At the DFT-r2SCAN level, Ba2NF [R-3m] shows an rms vibrational amplitude of barium along a single axis at T = 0 K of 0.041 Å, an rms vibrational amplitude of nitrogen along a single axis at T = 0 K of 0.078 Å and an rms vibrational amplitude of fluorine along a single axis at T = 0 K of 0.083 Å.
According to DFT-r2SCAN, V4GaC3 [P63/mmc] has a ρ (I ∥ a) at 300 K of 25 μΩ-cm and a resistivity parallel to c at 300 K of 95 μΩ-cm.
At the r2SCAN+rVV10 level, SiNF [Pmn21] (remark: without LO-TO splitting) shows an ω_max(Γ) of 1028 cm-1.
According to r2SCAN+rVV10, Zr2CrIn2Se6 [C2/m] (remark: has imaginary modes; may be too low, without LO-TO splitting) has a phonon cut-off frequency ν_max of 257 cm-1.
At the DFT-r2SCAN level, Mg2Si2AsP3 [C2] (remark: signs depend on the cell's orientation) shows a second-order non-linear optical coefficient d23 of -36.3 pm/V, a second-order non-linear optical coefficient d16 of 34.9 pm/V, a second-order non-linear optical coefficient d14 of -25.2 pm/V and a second-order non-linear optical coefficient d22 of -2.67 pm/V.
According to r2SCAN + SOC, electron carriers in PbCuPr [P63/mmc] (remark: The undoped crystal's own electrons and holes change the coefficient by 10 μV/K or more up to 10²¹ per cm³ at 300 K, up to 10²¹ at 600 K and up to 10²¹ at 900 K, and the second set's often at heavier doping and lower temperature too. Those values hang on the overlap, and on giving electrons and holes the same relaxation time. r2SCAN can close a real gap. In the DFT code and without spin-orbit coupling, HSE06 gives these bands no gap) has a thermopower at 300 K for a doping level of 1e+18 cm⁻³ of -7 μV/K, a thermopower at 300 K for a doping level of 1e+19 cm⁻³ of -7 μV/K, a thermopower at 300 K for a doping level of 1e+20 cm⁻³ of -8 μV/K and a thermopower at 300 K for a doping level of 1e+21 cm⁻³ of -12 μV/K.
At the HSE06 + SOC level, electron carriers in monoclinic BiSrO3 shows a thermopower at 900 K for a doping level of 1e+18 cm⁻³ of -537 μV/K, a thermopower at 900 K for a doping level of 1e+19 cm⁻³ of -367 μV/K, a thermopower at 900 K for a doping level of 1e+20 cm⁻³ of -200 μV/K and a thermopower at 900 K for a doping level of 1e+21 cm⁻³ of -89 μV/K.
According to DFT-r2SCAN, GeTa2O6 [Cc] has a spontaneous polarization P_s of 27.5 μC/cm2, a barrier height for polarisation switching, upper bound of 3.8 meV per atom, a polar well depth ΔE per atom (upper bound) of 3.8 meV per atom, an upper bound on the ideal switching field of 2.7 MV/cm and an E_nonpolar − E_polar of 3.8 meV per atom.